Calculations on missing oxygen atom in amorphous In-Ga-Zn oxide with In, Ga and Zn in the atomic ratio 2:1:2 (mean over O sites bonded to 2 Ga + 2 Zn) with r2SCAN (remark: a learned potential made the glass; not checked against measurements) yield an energy relative to the mean O site, charge state +2 of 0.01 eV.

With ωB97M(2) with measured sublimation enthalpies, we obtain for the reaction 1/2 [RhCl(PF3)2]2(g) + 1/3 AlH3(N(CH3)3)(g) → Rh(s) + 1/3 AlCl3(g) + 1/3 N(CH3)3(g) + 2 PF3(g) + 1/2 H2(g) (remark: the same calculation in ωB97M-V missed its lab check) a ΔrH(298 K) of 0.10 eV.

With RPBE//rev-vdW-DF2, we obtain for the step in which adsorbed CH3CCH2 and adsorbed O react to give adsorbed CH3CCH and adsorbed OH on Mo(110) (remark: a lower path, on which other bonds change too, may exist) an E_act vs. separately adsorbed reactants of 1.24 eV.

Calculations on the reaction SiCH3* + H* → CH4* + Si* on Co(0001) with RPBE//rev-vdW-DF2 yield an E_act vs. separately adsorbed reactants of 2.21 eV.

Calculations on an isolated Li⁰–K⁰ atom pair (lowest electronic state found, classical scattering by the repulsive part of the potential, by centre-of-mass energy) with scalar-relativistic r2SCAN (remark: not checked against measurements) yield an elastic momentum-transfer cross section Qm at 100 eV of 1.74 Å², an elastic momentum-transfer cross section Qm at 300 eV of 0.760 Å², an elastic momentum-transfer cross section Qm at 1000 eV of 0.283 Å² and an elastic momentum-transfer cross section Qm at 3000 eV of 0.0919 Å².

With rev-vdW-DF2, we obtain for the reaction Ni(CH2CHCH2)2* + H* → Ni(CH2CHCH2)* + CH3CHCH2* on the Ni/Si-terminated NiSi(111) surface (remark: this method puts whole depositions too far uphill) a ΔEr (each adsorbed species calculated separately) of -1.08 eV.

With scalar-relativistic r2SCAN, we obtain for an isolated Ge⁰–Nb⁰ atom pair (lowest electronic state found, classical scattering by the repulsive part of the potential, Nb striking Ge at rest, by laboratory energy) (remark: not checked against measurements) a stopping cross section due to elastic nuclear collisions at 228 eV of 490 eV Å², a stopping cross section due to elastic nuclear collisions at 684 eV of 910 eV Å², a stopping cross section due to elastic nuclear collisions at 2279 eV of 1630 eV Å² and a stopping cross section due to elastic nuclear collisions at 6838 eV of 2640 eV Å².

With LDA, we obtain for hexagonal 4H-BiAlO3 (stress-free) (remark: not checked against measurements; the 4H hexagonal cell's phonons weren't tested) an energy relative to perovskite of 327.5 meV per formula unit.

With r2SCAN+rVV10//rev-vdW-DF2, we obtain for the reaction IrSi(s) + SiHCl3(g) → 1/4 Ir4Si5(s) + 3/4 SiCl4(g) + 1/2 H2(g) (remark: not checked against measurements) a reaction energy without zero-point or thermal corrections of -0.14 eV, a thermodynamic driving force as ΔG of reaction at 200 °C, each gas at 1 bar of -0.19 eV, a thermodynamic driving force as ΔG of reaction at 300 °C, each gas at 1 bar of -0.20 eV and a thermodynamic driving force as ΔG of reaction at 400 °C, each gas at 1 bar of -0.20 eV.

With harmonic transition-state theory on rev-vdW-DF2, we obtain for C2H6(a) → 2 CH3(a) over Ru(10-11) (remark: this method missed its lab check on barriers; only an estimate, as no saddle converged) a log10 of the forward rate constant in s⁻¹ at 200 °C of -3.7, a log10 of the forward rate constant in s⁻¹ at 300 °C of -0.8, a log10 of the forward rate constant in s⁻¹ at 400 °C of 1.3, a log10 of the backward rate constant in site⁻¹ s⁻¹ at 300 °C and unit coverages of -7.5 and a base-10 logarithm of the reactive sticking coefficient at 300 °C of -12.3.

Calculations on gaseous Ru(HCOO)(dmpd) (dmpd: 2,4-dimethylpentadienyl) with ωB97X-D3(BJ) yield a dipole moment μ of 2.14 D.

Calculations on an O atom (bonded to 3 In and 1 Zn; 2.27 Å from the defect) at an O vacancy (charge +2; the missing O was bonded to 2 In, 1 Ga and 1 Zn; nearest metals Ga at 2.0 Å, Zn at 2.0 Å, In at 2.2 Å, In at 2.7 Å and In at 2.8 Å) in low-density a-InGaZnO4 model with ρ = 5.53 g·cm⁻³ with r2SCAN (remark: such values missed their lab check; a learned potential made the glass) yield a ¹⁷O quadrupolar coupling constant C_Q of 2.21 MHz and a quadrupolar asymmetry parameter ηQ of 0.61.

Calculations on an ordered monolayer of the phosphonic acid C11H25O4P (R-PO(OH)2 → RPO3H* + H*, R = 11-hydroxyundecyl, H* on a surface anion) on pristine m-HfO2(001) (2.53 molecules per nm², 2 per cell) with rev-vdW-DF2 (remark: this kind of calculation missed its lab check; such changes were mostly too negative; protons moved, so the layer isn't quite the equation's product; includes a rearrangement of the surface) yield a work function change upon coating (vacuum level shift, no band bending) of -1.48 eV.

Calculations on L12 NbRu3 with r2SCAN (remark: not checked against measurements) yield an electron-phonon coupling constant λ of 0.808, a transport EPC constant λtr of 0.778 and an Allen-Dynes logarithmic average phonon frequency of 17.3 meV.

Calculations on a magnesium–oxygen divacancy (v_Mg–v_O) in B1 MgO (charge +1, spin 1/2, about C4v symmetry, nucleus: O with 5 Mg at 2.02 to 2.06 Å, 3.07 Å from the atom with the most spin, mean of 4 alike) with DD-PBE0 on HSE06 geometries yield an isotropic hyperfine parameter a for ¹⁷O of -2.58 MHz, a ¹⁷O anisotropic HFCC A_aniso (A∥ = A_iso + 2A_aniso) of -3.08 MHz, an electric quadrupole interaction constant eQV_zz/h of O-17 of -0.87 MHz and a spin density integrated over the atom's Voronoi cell of 0.016 electrons.

Calculations on the gas-phase reaction HfF4(thf) → HfF4 + THF (thf: tetrahydrofuran) with ωB97M(2)//PBE0-D3(BJ) (remark: not checked against measurements) yield a BDE_298 of 101.9 kJ mol⁻¹.

Calculations on Si–Si bond rupture on H₂O attack in aqueous medium (silicon represented by the cluster SiH2(OH)–SiH2SiH3) (3 further explicit waters, in pure water, direct path with no adduct) with r2SCAN-D4/SMD//B3LYP-D4 (remark: this method missed its lab check) yield a ΔG‡(25 °C, largest rise from reactants or any earlier minimum) of 89.2 kJ mol⁻¹ and a log10 k (Eyring, per bond, k in s⁻¹, 25 °C, pure water) of -2.8.

With r2SCAN, we obtain for Mn substituting for Sc at the Σ3 (112)[1-10] symmetric tilt grain boundary in L1_2 Al3Sc (substituting on the most compressed Sc site, one solute atom per 1.64 nm²) (remark: not checked against measurements) an E_seg vs. substitutional solute in bulk Al3Sc (E_seg < 0: segregation favored) of -0.83 eV.

With r2SCAN+rVV10, we obtain for SiCl4 adsorbed on amorphous Si3N4 with 4.3 NH2 and 4.3 NH per nm² (1.16 nm² cell) (remark: not checked against measurements; includes a surface proton's move; one patch of a glass that a learned potential made; the slab has a lower form) a molecular adsorption energy (negative if bound) of -1.07 eV.

Calculations on *MoO(NH3)Cl2 → *MoOCl2 + *NH3 on β-Mo2N(001) (Mo/N-terminated) with harmonic transition-state theory on RPBE//rev-vdW-DF2 (remark: the program warned about an electronic state) yield a log10 of the backward rate constant in site⁻¹ s⁻¹ at 300 °C and unit coverages of 6.5.

Calculations on the reaction In(hfac)2* + Hhfac(g) → In(hfac)3* + H* (on O) at a top In atom (originally bonded to 5 O) on clean bixbyite In2O3(111) (1.78 nm² cell) with rev-vdW-DF2//r2SCAN+rVV10 (remark: not checked against measurements; a state may be metastable; crowded by its periodic images) yield a ΔE_rxn for the ligand-uptake step of -1.07 eV.

With HSE06-D3//r2SCAN+rVV10, we obtain for adsorbed SiH4 on Ge(110):H with every surface Ge site bearing one H (coverage 0.74 per nm², intact) (remark: not checked against measurements) an adsorption energy (negative if bound) of -0.22 eV.

With r2SCAN + Boltzmann transport with a constant mean free path, we obtain for Hf2Ni3Si4 (space group Cmce, No. 64) (r2SCAN structure, axes a < c < b) (remark: this method missed its lab check; so anisotropic that a polycrystal's value can lie far from the mean) a nH(295 K) from the magnitude of the mean Hall coefficient of 2.10 ×10²² cm⁻³ and a carrier Hall mobility normalised to a mean free path of 1 nm at 295 K of 1.46 cm2/V·s.

Calculations on a Ga atom (bonded to 4 O at 1.81 to 1.90 Å) in amorphous InGaZnO_x (In/Ga/Zn molar ratio 1/4/1) (defect-free, quenched sample 1) with r2SCAN with semicore states (remark: such values missed their lab check; a learned potential made the glass) yield a ⁷¹Ga C_Q of 16.8 MHz.